Compound & Space group & Case & Theory & Remark & Result \\
\hline
rhombohedral GaBi (gallium bismuthide) & R$\bar{3}$m & - & DFT (r2SCAN) & doubtful & energy per atom referenced to the CsCl-type structure 43.37 meV atom⁻¹ \\
Mg2TiO4 & P4122 & -4.5% biaxial strain in the (001) plane & rigid-ion Morse (force field) & - & total energy per atom referenced to zero strain 29.66 meV atom⁻¹; direction-averaged in-plane stress σ$_{ip}$ (positive for tension) -10.22 GPa \\
rhombohedral ZnSiN$_{2}$ (zinc silicon nitride) & R3m & at a pressure of 5 GPa & PBE+D3(BJ) & - & electron effective mass m* 0.24 mₑ \\
triclinic Ca$_{4}$HfN$_{4}$ & P$\bar{1}$ & under biaxial strain of -1% in the (100) plane & DFT (r2SCAN) & - & electron effective mass m* 0.42 mₑ \\
trigonal HfZrTiTe$_{6}$ & P3m1 & - & DFT (r2SCAN) & - & DOS within ~0.2 eV of E$_{F}$ 0.319 states/eV per atom \\
orthorhombic SnSiO$_{4}$ & Cmmm & at a pressure of 4 GPa & hybrid DFT (HSE06) & - & computed band-gap energy 3.9 eV \\
SnO2 & P6222 & on the lattice of TiO2 & DFT (PBEsol) & - & average nearest-neighbour interatomic distance 1.906 Å; ⟨d⟩ from the Sn site to its 4 NNs 1.906 Å \\
monoclinic Gd$_{3}$Ni$_{7}$P$_{4}$ & C2/m & - & PBE+U & - & ΔE$_{f}$ -0.8 eV atom⁻¹ \\